Calculated properties

LAK on r2SCAN geometries predicts that an In atom (bonded to 6 O at 2.07 to 2.33 Å) in amorphous oxide of In and Zn in the atomic ratio 2:1 (defect-free, quenched sample 6) (remark: such values missed their lab check, which had only other elements; a learned potential made the glass) has a ¹¹⁵In nuclear quadrupole coupling constant (C_Q) of 170 MHz.
HSE06 on r2SCAN geometries gives an In atom (neighbours O at 2.07, 2.13, 2.18 and 2.19 Å; H at 1.85 Å; nearest metal In at 3.15 Å; 1.85 Å from the defect) at an O vacancy holding two H (charge 0; as two H on metals; the missing O was bonded to 3 In; nearest metals In at 2.0 Å, In at 2.1 Å, In at 2.2 Å, In at 3.3 Å and Zn at 3.3 Å) in amorphous oxide of In and Zn in the atomic ratio 5:1 (remark: such values missed their lab check, which had only other elements; a learned potential made the glass) a ¹¹⁵In nuclear quadrupole coupling constant (C_Q) of 146 MHz and an asymmetry parameter of the nuclear quadrupole interaction of 0.77.